Calculated properties

monoclinic Ba5Co5O13F (#9) was studied in hybrid DFT (HSE06), where its calculated band gap equals 2.00 eV.